Simulation summary

VRuIrGa [#216], under 3 GPa pressure by PBEsol → volume per atom 13.3 Å³ per atom
CuGa3Sb2Te2 [#115] by r2SCAN → heat of formation -0.28 eV/atom
TaH (tantalum monohydride) [#66] by PBEsol → polycrystalline transverse sound velocity 2.257 km/s, Debye temperature ΘD from the average sound velocity 349.8 K
Zr2Ti2GeSi [#99], (001) plane strained biaxially by +1% by r2SCAN (remark: without LO-TO splitting) → ω_max(Γ) 341 cm-1
LaHgSi [#109] by r2SCAN → volume per atom 24.9 Å³ per atom
Ti3Pt2CoAl3 [#189] by HSE06 → volume per atom 14.9 Å³ per atom
InAl2NAs2 [#119] by SCAN+rVV10 → heat of formation -0.47 eV/atom
CaNbP [P4/nmm] by r²SCAN+rVV10 → heat of formation -0.92 eV/atom
YSc3S6 [#8] by r²SCAN+D3(BJ) → heat of formation -2.26 eV/atom
Sc2ZrN2 [Immm] by r2SCAN → volume per atom 14.2 Å³ per atom
YRhPtZn [#216] by r²SCAN+D3(BJ) → volume per atom 16.7 Å³ per atom
TaNbCuAl3 [#160], uniaxially strained by +2% along [1-100] by r2SCAN → average Poisson strain -0.342 %